DFT results

## Rb2BaMo2O8 in R-3m, holes
r2SCAN + SOC results
remark: The holes are so heavy that they may hop rather than move in bands, which the calculation assumes
maximum power factor divided by relaxation time at 300 K: 9.6 ×10¹⁰ W/(m K² s)
maximum power factor divided by relaxation time at 600 K: 11 ×10¹⁰ W/(m K² s)
maximum power factor divided by relaxation time at 900 K: 11 ×10¹⁰ W/(m K² s)

## B2 Ca1 O6 Sc1 in R-3
r²SCAN results
mean Ca on-site force constant: 91 N/m
mean Sc on-site force constant: 126 N/m
mean B on-site force constant: 516 N/m
mean O on-site force constant: 277 N/m

## Ho1 Na1 Ni1 O6 W1 in P2$_{1}$
r2SCAN+U results
Ni a-axis RMS displacement at 298 K: 0.066 angstrom
rms displacement of Ni along the b axis at 298 K: 0.065 angstrom
root mean square atomic displacement (Ni, ∥ c, 298 K): 0.064 angstrom
W a-axis RMS displacement at 298 K: 0.057 angstrom
rms displacement of W along the b axis at 298 K: 0.056 angstrom
root mean square atomic displacement (W, ∥ c, 298 K): 0.056 angstrom

## Fe1 Mo3 S4 in P-1
r2SCAN and PBEsol+U results
ε(0): 33.4

## Al1 Ca2 F1 O9 Si2 Ti1 in P1
r²SCAN results
remark: signs depend on the cell's orientation
piezoelectric polarisation per unit strain, e$_{31}$: 0.02 C m⁻²
piezoelectric polarisation per unit strain, e$_{32}$: 0.01 C m⁻²
piezoelectric polarisation per unit strain, e$_{33}$: -0.25 C m⁻²
piezoelectric polarisation per unit strain, e$_{34}$: 0.00 C m⁻²
piezoelectric polarisation per unit strain, e$_{35}$: 0.08 C m⁻²
piezoelectric polarisation per unit strain, e$_{36}$: -0.07 C m⁻²

## Sc2S3 in Fddd, electrons
r2SCAN + SOC results
thermoelectric power (TEP) at 900 K with doping of 1e+18 per cubic centimetre: -667 uV/K
thermoelectric power (TEP) at 900 K with doping of 1e+19 per cubic centimetre: -471 uV/K
thermoelectric power (TEP) at 900 K with doping of 1e+20 per cubic centimetre: -275 uV/K
thermoelectric power (TEP) at 900 K with doping of 1e+21 per cubic centimetre: -102 uV/K

## SrZnTi2O6 in C2/c
r²SCAN results
dimensionless Fröhlich coupling strength for electrons: 6.25
Fröhlich polaron coupling constant for holes: 4.65
polaron binding energy E$_{p}$ (holes): 320 meV
mean LO phonon frequency ω$_{LO}$: 63 meV

## O12 P3 Ta1 Ti1 in R3c, holes in the valence band
HSE06 + SOC results
remark: The holes are so heavy that they may hop rather than move in bands, which the calculation assumes
thermoelectric power (TEP) at 300 K with doping of 1e+18 per cubic centimetre: 711 uV/K
thermoelectric power (TEP) at 300 K with doping of 1e+19 per cubic centimetre: 514 uV/K
thermoelectric power (TEP) at 300 K with doping of 1e+20 per cubic centimetre: 320 uV/K
thermoelectric power (TEP) at 300 K with doping of 1e+21 per cubic centimetre: 138 uV/K

## ErMoO4F in P21/c
r²SCAN results
remark: without LO-TO splitting
highest Γ-point phonon frequency: 997 cm-1

## Bi2 Mg1 Se4 in R-3m, conduction electrons
HSE06 + SOC results
thermoelectric power (TEP) at 900 K with doping of 1e+18 per cubic centimetre: -259 uV/K
thermoelectric power (TEP) at 900 K with doping of 1e+19 per cubic centimetre: -259 uV/K
thermoelectric power (TEP) at 900 K with doping of 1e+20 per cubic centimetre: -112 uV/K

## α-sodium aluminate, at 300 K
r²SCAN results
median group speed of heat-carrying modes in the direction of poorest heat conduction: 4.2 km s⁻¹
median phonon lifetime (heat-carrying modes, minimum-κ direction): 7.1 ps

## InPS4 in C2/m
r2SCAN and r2SCAN+rVV10 results
highest polar longitudinal optical phonon frequency: 604 cm-1

## ordered MgTe$_{0.25}$Se$_{0.5}$S$_{0.25}$ in P-4m2
r2SCAN+rVV10 and r2SCAN results
remark: signs depend on the cell's orientation
piezoelectric strain constant d15: 9.9 pC/N
piezoelectric strain constant d31: 5.6 pC/N

## Nd2O2Se in P-3m1, holes
r2SCAN + SOC results
thermoelectric power (TEP) at 900 K with doping of 1e+18 per cubic centimetre: 654 uV/K
thermoelectric power (TEP) at 900 K with doping of 1e+19 per cubic centimetre: 456 uV/K
thermoelectric power (TEP) at 900 K with doping of 1e+20 per cubic centimetre: 265 uV/K
thermoelectric power (TEP) at 900 K with doping of 1e+21 per cubic centimetre: 112 uV/K

## La2 Mn1 O6 Sn1 in R-3
r2SCAN+U results
remark: has imaginary modes; without LO-TO splitting
highest Γ-point phonon frequency: 646 cm-1

## CuAlTe$_{2}$ (copper aluminum ditelluride) in Pm, holes in the valence band
r2SCAN + SOC results
remark: The undoped crystal's own electrons and holes change the coefficient by 10 μV/K or more up to 10¹⁸ per cm³ at 900 K, and the second set's often at heavier doping and lower temperature too. Those values hang on the gap, and on giving electrons and holes the same relaxation time. r2SCAN usually makes a gap too narrow. HSE06 gives these bands a gap of 1.30 eV
thermoelectric power (TEP) at 300 K with doping of 1e+18 per cubic centimetre: 406 uV/K
thermoelectric power (TEP) at 300 K with doping of 1e+19 per cubic centimetre: 220 uV/K
thermoelectric power (TEP) at 300 K with doping of 1e+20 per cubic centimetre: 94 uV/K
thermoelectric power (TEP) at 300 K with doping of 1e+21 per cubic centimetre: 45 uV/K